DFT results

formula; symmetry; method; lattice parameter a [Å]; cell parameter along the b axis [Å]; unit cell dimension c [Å]; calculated density [g/cm3]; mean nearest-neighbor separation [Å]; average distance from Y to its 6 nearest neighbors [Å]
orthorhombic Cs1 Te2 Y1; Cmcm, orthorhombic; r²SCAN; 4.544; 7.860; 17.82; 4.979; 3.292; 3.120